Simulation summary

(2×1) reconstruction of clean Si(001), band of the Si-H stretch of SiH bonded to three Si (one mode per cell) at the reacting site after the step SiH3CH3(g) → SiH2CH3* + H* (at neighbouring atoms of two dimers in one row (bare Si and bare Ge)), in-plane cell area of 2.4 nm² by rev-vdW-DF2 (remark: the product may have lower forms) → harmonic frequency 2062 cm^-1
polar orthorhombic HfO₂ [Pca2₁], interstitial H atom paired with an interstitial H atom, charge 0, C1 symmetry, local vibrational mode: the 2nd highest of 4, a rattling of H2 mixed with its rotation, which is far from harmonic by RPBE at r²SCAN's lattice → harmonic vibrational frequency 1211 cm^-1
α-Al₂O₃ [R3̄c], C substitutional on Al paired with a Zn substitutional on Al, charge 0, C1 symmetry, local vibrational mode: the 2nd highest of 3 by RPBE at r²SCAN's lattice (remark: its lab check passed, but had no case like this) → harmonic vibrational frequency 1333 cm^-1
amorphous SiO2 with 4.1 OH per nm², band of the Si-O stretch of OH bonded to Si (mixed with the motion of the slab's own bonds; one mode per cell) at the reacting site after the step O-H* + (O)2HfCl2* → (O)3HfCl* + HCl (earlier: HfCl4 binds at O-H and loses Cl as HCl, then the grafted group loses Cl as HCl to another O-H), 1.5 nm² cell by PBEsol (remark: such values missed their lab check in r2SCAN+rVV10; one small patch, and a learned potential made the glass; the product may have lower forms) → harmonic frequency 937 cm^-1
(0001)-oriented β-Si₃N₄ with 6.0 NH₂ and 6.0 NH surface species per nm², band of the antisymmetric C-H stretch of CH2 bonded to two C (mixed with the antisymmetric C-H stretch of CH2 bonded to C and Si; antisymmetric C-H stretch of CH3 bonded to C; one mode per cell) at the reacting site after the step N-H* + Si(nPr)Cl3 → N-Si(nPr)Cl2* + HCl, in-plane cell area of 1.5 nm² by rev-vdW-DF2 (remark: such values missed their lab check in r2SCAN+rVV10; the product may have lower forms) → harmonic frequency 2978 cm^-1
AlN(10-10), with one NH2 on each top Al and one H on each top N, band of the free N-H stretch of hydrogen-bonded NH2 bonded to Al (one mode per cell) at the reacting site after the step N-H* + HfCl4 → N-HfCl3* + HCl, 0.9 nm² cell by r²SCAN+rVV10 (remark: noisy force constants; the product may have lower forms) → harmonic frequency 3571 cm^-1, harmonic band position after H → D exchange 2616 cm^-1
clean Si0.25Ge0.75(001)-2×1, gain peak (mostly the Si-H stretch of SiH bonded to two Ge and Si) in the infrared difference spectrum (after less before, reacting groups only, field normal to the surface, 20 cm-1 line width) of the step Si2H6(g) → Si2H5* + H* (at the two atoms of one dimer (bare Si and bare Si)), 2.5 nm² cell by r²SCAN+rVV10 (remark: the product may have lower forms) → harmonic frequency 2154 cm^-1